compound & symmetry & functional & remark & highest optical phonon frequency at Γ [cm⁻¹] \\
\hline
C6H16Cu2N2O12 & P-1 & MACE-MPA-0+D3(BJ) (machine-learned potential) & without LO-TO splitting & 3384 \\